## porous organosilicate glass (SiCOH) with two methyl groups to three Si (modelled as Si27C18O45H54), one Xe atom
transition-state theory on r2SCAN on r2SCAN+rVV10 geometries results
remark: not checked against measurements; the glass is a bond-switching model; uncertain by an order of magnitude or more; a real film may be far more permeable; in some cells the gas only turns or shifts at the saddle, or one of the path's saddles is unconfirmed, so the barrier may be too low, or the top is approximate, as no saddle converged
common logarithm of the infinite-dilution permeability in mol m⁻¹ s⁻¹ Pa⁻¹ at T = 25 °C (median of 5 supercells): -15.6
common logarithm of the infinite-dilution permeability in mol m⁻¹ s⁻¹ Pa⁻¹ at T = 200 °C (median of 5 supercells): -14.9
common logarithm of the infinite-dilution permeability in mol m⁻¹ s⁻¹ Pa⁻¹ at T = 400 °C (median of 5 supercells): -14.5

## densified SiO2 glass, one CO molecule, diffusion bottleneck in a single cell, Si7O7 ring, centred 1.92 Å from the closest atom of the pristine glass, closest O···O contact 2.35 Å
transition-state theory on r2SCAN+rVV10 results
remark: not checked against measurements; the glass is a bond-switching model; uncertain by an order of magnitude or more; a real film may be far more permeable
log_10 of the 25 °C dilute-gas permeability through that cell, expressed in mol s⁻¹ m⁻¹ Pa⁻¹: -56.2
log_10 of the 200 °C dilute-gas permeability through that cell, expressed in mol s⁻¹ m⁻¹ Pa⁻¹: -41.3
log_10 of the 400 °C dilute-gas permeability through that cell, expressed in mol s⁻¹ m⁻¹ Pa⁻¹: -33.7
log_10 of the 900 °C dilute-gas permeability through that cell, expressed in mol s⁻¹ m⁻¹ Pa⁻¹: -26.0